IrO2 (P42/mnm), bound P–vacancy pair, with the vacancy on the Ir site,, P coordinated by 6 O
functional: DFT (r2SCAN)
lowest of the three local vibrational mode energies of P (host atoms fixed): 43 meV
ħω_2 of P in the frozen host (ω_1 ≤ ω_2 ≤ ω_3): 53 meV
vibrational quantum hν of P in a rigid host (stiffest of three modes): 54 meV